{"compound": "zirconium hafnium indium carbide (ZrHfInC)", "space_group": "P6̄m2", "method": "DFT-PBEsol", "N(E) within ~0.2 eV of E_F [states/eV per atom]": 0.264}
{"compound": "L12 YAl₃", "method": "DFT (r2SCAN)", "N(E) within ~0.2 eV of E_F [states/eV per atom]": 0.286, "average electron speed at the Fermi level [10⁵ m/s]": 8.562, "Voigt–Reuss–Hill shear modulus [GPa]": 68.73, "modulus of elasticity (Hill average) [GPa]": 160.9, "elastic modulus C11 [GPa]": 170.9, "elastic modulus C12 [GPa]": 36.69}
{"compound": "yttrium ruthenium aluminum oxide (Y₂RuAlO₆)", "space_group": "Fm3̄m", "system": "P = 20 GPa", "method": "DFT-PBE", "N(E) within ~0.2 eV of E_F [states/eV per atom]": 0.344}
{"compound": "strontium vanadium phosphide (SrVP₂)", "space_group": "I4/mmm", "method": "DFT-PBEsol", "N(E) within ~0.2 eV of E_F [states/eV per atom]": 0.567, "Voigt–Reuss–Hill shear modulus [GPa]": 40.26, "modulus of elasticity (Hill average) [GPa]": 104.2, "elastic modulus C11 [GPa]": 117.6, "elastic modulus C12 [GPa]": 80.59, "elastic modulus C13 [GPa]": 52.09}
{"compound": "Cu-Zr compound CuZr", "space_group": "Cm", "system": "biaxial ε_∥ = +2%, (100) plane", "method": "DFT (LDA)", "N(E) within ~0.2 eV of E_F [states/eV per atom]": 1.049}
{"compound": "TiMoGe", "space_group": "P-62m", "method": "DFT (LDA)", "N(E) within ~0.2 eV of E_F [states/eV per atom]": 0.885}
{"compound": "Ni₄SiGe₃", "space_group": "Pm", "system": "(100) biaxial strain, ε_∥ = +3%, ε_⊥ = 0", "method": "DFT-PBE", "N(E) within ~0.2 eV of E_F [states/eV per atom]": 0.325, "mean biaxial stress (tension positive) [GPa]": 7.259}
{"compound": "copper chromium telluride (CuCrTe₂)", "space_group": "P4̄m2", "system": "using the CuAsTe₂ cell parameters", "method": "DFT-PBEsol", "N(E) within ~0.2 eV of E_F [states/eV per atom]": 0.493, "average electron speed at the Fermi level [10⁵ m/s]": 3.380, "spin polarization P close to the Fermi level [%]": 86.48, "max. atomic spin moment m_s [Bohr magnetons]": 3.282}
{"compound": "Cu-Sn compound CuSn", "space_group": "R3̄m", "method": "DFT-PBEsol", "N(E) within ~0.2 eV of E_F [states/eV per atom]": 0.358, "average electron speed at the Fermi level [10⁵ m/s]": 12.13}
{"compound": "CsCl-type SiRu", "method": "DFT-PBE", "remark": "doubtful", "N(E) within ~0.2 eV of E_F [states/eV per atom]": 0.117}
{"compound": "B2 ScAl", "system": "biaxial ε_∥ = -2.4%, (001) plane", "method": "DFT (r2SCAN)", "N(E) within ~0.2 eV of E_F [states/eV per atom]": 0.385, "average electron speed at the Fermi level [10⁵ m/s]": 4.825, "strain energy per atom [meV atom⁻¹]": 4.565, "mean biaxial stress (tension positive) [GPa]": -1.340}
{"compound": "GePb₃C₃Sn", "space_group": "Pmm2", "system": "-0.75% strain applied along the [100] axis", "method": "DFT (r2SCAN)", "N(E) within ~0.2 eV of E_F [states/eV per atom]": 0.161, "axial stress under uniaxial loading (tensile positive) [GPa]": -0.873}